Calculated properties

| formula | symmetry | system | theory | calculated smallest direct gap [eV] |
|---|---|---|---|---|
| (112̄0)-oriented trigonal ordered Mg₀.₅Zn₀.₅S₀.₇₅Se₀.₂₅ surface | P3m1, No. 156 | d_slab = 7.9 Å | PBE0@PBE | 4.465 |
| orthorhombic diindium pentatelluride | Cmc2₁, No. 36 | nanosheet, 2-layer stack | DFT (PBEsol) | 1.011 |